Calculated properties

crystal; symmetry; functional; result
Ca6SiBi2; P-62m; r²SCAN+rVV10; "Ca 3d contribution to N(EF) in states per eV per Ca atom 0.59; Si 3p contribution to N(EF) in states per eV per Si atom 0.086; Bi 6s contribution to N(EF) in states per eV per Bi atom 0.013; Bi 6p contribution to N(EF) in states per eV per Bi atom 0.088"
H6O2HfF6; C2/c; r²SCAN+rVV10; "electron occupation of the 5d subshell per hafnium atom 1.4; band center ε_5d − E_VBM of occupied Hf states -2.79 eV; electron occupation of the 2p subshell per oxygen atom 5.0; band center ε_2p − E_VBM of occupied O states -3.87 eV; electron occupation of the 1s subshell per hydrogen atom 0.4; band center ε_1s − E_VBM of occupied H states -6.36 eV"
Pt4Ir2Rh3; C2/m; r²SCAN; "Bader partial charge averaged over Rh sites 0.19 e; Bader partial charge averaged over Ir sites 0.05 e; Bader partial charge averaged over Pt sites -0.17 e"
ScV6Sn4; R-3m; r²SCAN; net magnetization 0.0 Bohr magnetons per atom
UBe2RbCl8; R-3; r²SCAN+U; "unsigned on-site spin magnetic moment (U, w/ SOC) 2.63 μB; net μ_spin (SOC) 2.90 μB per formula unit"
Ag5In3; Cmmm; r²SCAN; volume 19 Å³ per atom
Al3MoTi6; P21/m; r²SCAN; E_form -0.3 eV per atom
V2TiO4; Fd-3m; GW (G₀W₀@r²SCAN); calculated E_gap 1.4 eV